Calculated properties

formula, case, theory, remark, reactive adsorption energy relative to the gas-phase molecule (negative = exothermic) [eV]
"CF2 adsorbed on hydroxylated monoclinic ZrO2(-111), with 2.3 terminal OH, 2.3 bridging OH and 2.3 H2O per nm²", "coverage 0.75 per nm², reacted: CHF2 (with H from the surface, on O and Zr)", ωB97M-V//r2SCAN+rVV10, not checked against measurements; other products may be lower, -3.21
H2O2 adsorbed on bare hexagonal La2O3(0001), "coverage 0.83 per nm², reacted: split into 2 × OH (on La), 1 O-O bond opened", HSE06-D3//r2SCAN+rVV10, other products may be lower, -1.73
"trisilylamine adsorbed on Ge(100)-(2×1), with one Cl on each dimer atom", "coverage 0.78 per nm², reacted: split into Si3NH8Cl (with Cl from the surface, unbound) and H (on Ge), 1 Si-H bond opened", RPBE-D3//r2SCAN+rVV10, not checked against measurements; other products may be lower, -0.77
B2H6 on rutile TiO2(110) with a chlorinated surface of 2.6 terminal and 2.6 bridging Cl per nm², "coverage 0.87 per nm², reacted: split into B2H5 (on O) and H (on O), 1 B-H bond opened", r2SCAN+rVV10, not checked against measurements; depends on the slab's thickness; other products may be lower, -1.35
NO adsorbed on low-cristobalite SiO2(101) with a surface Si–CH3 density of 4.9 nm⁻², "coverage 0.61 per nm², reacted: CH3NO (with CH3 from the surface, on Si)", r2SCAN+rVV10, not checked against measurements; other products may be lower, -0.81
hydroxylated β-Ga2O3(010) (5.8 terminal + 5.8 bridging OH per nm²) with adsorbed F2, "coverage 0.73 per nm², reacted: split into OHF (with OH from the surface, unbound) and F (on Ga), 1 F-F bond opened", RPBE-D3//r2SCAN+rVV10, not checked against measurements; other products may be lower, -2.23
SiH2I2 precursor or reactant on an unpassivated β-Si3N4(0001) surface, "coverage 0.67 per nm², reacted: split into SiH2I (on N and Si) and I (on Si), 1 I-Si bond opened", ωB97M-V//r2SCAN+rVV10, "not checked against measurements; the surface is metastable, as it has a lower form; other products may be lower", -4.00
"SiH2(NHtBu)2 adsorbed on bare TiN(111), ending in Ti", "coverage 0.68 per nm², reacted: split into SiC8H21N2 (on Ti) and H (on Ti), 1 Si-H bond opened", rev-vdW-DF2, the same calculation in r2SCAN+rVV10 missed its lab check; other products may be lower, -4.28